Crystal	System	Method	Remark	Reaction energy (each species adsorbed separately) [eV]
reaction iPr-dad* → CH3CH(CH3)NCHCNCH(CH3)CH3* + H* on Co/Si-terminated CoSi2(110)	iPr-dad: 1,4-diisopropyl-1,4-diazabutadiene	rev-vdW-DF2	not checked against measurements	-0.14